DFT results

Crystal	Symmetry	Theory	Remark	Result
Y4ZnAl3	P4/mmm	DFT-r2SCAN	metallic, and in good metals electrons carry most of the heat	electronic thermal conductivity from the Wiedemann–Franz law at 300 K 31 W/m·K; bulk-to-shear modulus ratio 1.84; longitudinal sound velocity v_L 5.05 km s⁻¹; shear wave velocity 2.83 km s⁻¹; average sound velocity 3.15 km s⁻¹; Debye temperature 329 K; κ_ph,min 0.73 W/m·K
HfTiZnIn	P4mm, #99	DFT-r2SCAN	metallic, and in good metals electrons carry most of the heat	electronic thermal conductivity from the Wiedemann–Franz law at 300 K 15 W/m·K; bulk-to-shear modulus ratio 1.78; longitudinal sound velocity v_L 4.52 km s⁻¹; shear wave velocity 2.56 km s⁻¹; average sound velocity 2.85 km s⁻¹; Debye temperature 321 K; κ_ph,min 0.77 W/m·K
TaNbMn2	P4/mmm, #123	DFT-r2SCAN	metallic, and in good metals electrons carry most of the heat	electronic thermal conductivity from the Wiedemann–Franz law at 300 K 150 W/m·K; bulk-to-shear modulus ratio 2.06; longitudinal sound velocity v_L 5.96 km s⁻¹; shear wave velocity 3.23 km s⁻¹; average sound velocity 3.61 km s⁻¹; Debye temperature 444 K; κ_ph,min 1.2 W/m·K
Ba2Mg16Al	R3m, #160	DFT-r2SCAN	metallic, and in good metals electrons carry most of the heat	electronic thermal conductivity from the Wiedemann–Franz law at 300 K 19 W/m·K; bulk-to-shear modulus ratio 1.32; longitudinal sound velocity v_L 5.39 km s⁻¹; shear wave velocity 3.31 km s⁻¹; average sound velocity 3.65 km s⁻¹; Debye temperature 366 K; κ_ph,min 0.76 W/m·K
YHf2B6	P6/mmm, #191	DFT-r2SCAN	metallic, and in good metals electrons carry most of the heat	electronic thermal conductivity from the Wiedemann–Franz law at 300 K 98 W/m·K; bulk-to-shear modulus ratio 1.01; longitudinal sound velocity v_L 7.62 km s⁻¹; shear wave velocity 4.98 km s⁻¹; average sound velocity 5.46 km s⁻¹; Debye temperature 740 K; κ_ph,min 2.0 W/m·K
CaGaN	P4/nmm, #129	DFT-r2SCAN	metallic, and in good metals electrons carry most of the heat	electronic thermal conductivity from the Wiedemann–Franz law at 300 K 52 W/m·K; bulk-to-shear modulus ratio 1.47; longitudinal sound velocity v_L 6.08 km s⁻¹; shear wave velocity 3.63 km s⁻¹; average sound velocity 4.02 km s⁻¹; Debye temperature 476 K; κ_ph,min 1.2 W/m·K
TaNi3Al2	P4/mmm, #123	DFT-r2SCAN	metallic, and in good metals electrons carry most of the heat	electronic thermal conductivity from the Wiedemann–Franz law at 300 K 55 W/m·K; bulk-to-shear modulus ratio 2.65; longitudinal sound velocity v_L 5.66 km s⁻¹; shear wave velocity 2.83 km s⁻¹; average sound velocity 3.18 km s⁻¹; Debye temperature 408 K; κ_ph,min 1.2 W/m·K
Pr2MoC2	P42/mnm, #136	DFT-r2SCAN	metallic, and in good metals electrons carry most of the heat	electronic thermal conductivity from the Wiedemann–Franz law at 300 K 6.5 W/m·K; bulk-to-shear modulus ratio 1.92; longitudinal sound velocity v_L 5.34 km s⁻¹; shear wave velocity 2.96 km s⁻¹; average sound velocity 3.30 km s⁻¹; Debye temperature 375 K; κ_ph,min 0.91 W/m·K
HfNb2C3	Immm, #71	DFT-r2SCAN	metallic, and in good metals electrons carry most of the heat	electronic thermal conductivity from the Wiedemann–Franz law at 300 K 31 W/m·K; bulk-to-shear modulus ratio 1.38; longitudinal sound velocity v_L 7.74 km s⁻¹; shear wave velocity 4.70 km s⁻¹; average sound velocity 5.20 km s⁻¹; Debye temperature 683 K; κ_ph,min 1.9 W/m·K
Zr5Zn	P4/mmm, #123	DFT-r2SCAN	metallic, and in good metals electrons carry most of the heat	electronic thermal conductivity from the Wiedemann–Franz law at 300 K 9.3 W/m·K; bulk-to-shear modulus ratio 2.71; longitudinal sound velocity v_L 4.58 km s⁻¹; shear wave velocity 2.28 km s⁻¹; average sound velocity 2.56 km s⁻¹; Debye temperature 272 K; κ_ph,min 0.65 W/m·K
Ti3Ta3Si4	Amm2	DFT-r2SCAN	metallic, and in good metals electrons carry most of the heat	electronic thermal conductivity from the Wiedemann–Franz law at 300 K 31 W/m·K; bulk-to-shear modulus ratio 1.52; longitudinal sound velocity v_L 6.39 km s⁻¹; shear wave velocity 3.78 km s⁻¹; average sound velocity 4.19 km s⁻¹; Debye temperature 502 K; κ_ph,min 1.3 W/m·K
LuAg2	I4/mmm, #139	DFT-r2SCAN	metallic, and in good metals electrons carry most of the heat	electronic thermal conductivity from the Wiedemann–Franz law at 300 K 96 W/m·K; bulk-to-shear modulus ratio 2.41; longitudinal sound velocity v_L 3.64 km s⁻¹; shear wave velocity 1.88 km s⁻¹; average sound velocity 2.11 km s⁻¹; Debye temperature 231 K; κ_ph,min 0.56 W/m·K
DyAl	Pbcm, #57	DFT-r2SCAN	metallic, and in good metals electrons carry most of the heat	electronic thermal conductivity from the Wiedemann–Franz law at 300 K 10 W/m·K; bulk-to-shear modulus ratio 1.43; longitudinal sound velocity v_L 4.42 km s⁻¹; shear wave velocity 2.66 km s⁻¹; average sound velocity 2.94 km s⁻¹; Debye temperature 308 K; κ_ph,min 0.67 W/m·K
Zr3NiRhIrAl3	P-6, #174	DFT-r2SCAN	metallic, and in good metals electrons carry most of the heat	electronic thermal conductivity from the Wiedemann–Franz law at 300 K 17 W/m·K; bulk-to-shear modulus ratio 2.47; longitudinal sound velocity v_L 5.64 km s⁻¹; shear wave velocity 2.89 km s⁻¹; average sound velocity 3.24 km s⁻¹; Debye temperature 377 K; κ_ph,min 0.97 W/m·K
Rh2ZrSi	Cmcm	DFT-r2SCAN	metallic, and in good metals electrons carry most of the heat	electronic thermal conductivity at 300 K from the Wiedemann–Franz law (PBEsol) 19 W/m·K; bulk-to-shear modulus ratio 2.81; longitudinal sound velocity v_L 5.94 km s⁻¹; shear wave velocity 2.92 km s⁻¹; average sound velocity 3.28 km s⁻¹; Debye temperature 393 K; κ_ph,min 1.1 W/m·K
Ba2Pd3P	Pmm2, #25	DFT-r2SCAN	metallic, and in good metals electrons carry most of the heat	electronic thermal conductivity from the Wiedemann–Franz law at 300 K 9.2 W/m·K; bulk-to-shear modulus ratio 2.97; longitudinal sound velocity v_L 3.65 km s⁻¹; shear wave velocity 1.76 km s⁻¹; average sound velocity 1.98 km s⁻¹; Debye temperature 201 K; κ_ph,min 0.46 W/m·K